{"compound": "germanium", "space_group": "P6_3/mmc, no. 194", "system": "interstitial Cu at the I3 (T2) stacking fault on (0001), charge state +1, relative to its most stable bulk site", "method": "r2SCAN (VASP)", "remark": "not checked against measurements; the reference site may not be converged", "segregation energy at a site with 6 germanium neighbours, 4.9 Å from the fault centre [eV]": 0.065, "site energy ΔE for 6-fold Ge coordination, 13.2 Å from the central plane of the planar defect (lower of 2 different values) [eV]": 0.072, "higher of 2 distinct segregation energies at 13.2 Å from the fault centre with 6 germanium neighbours [eV]": 0.264}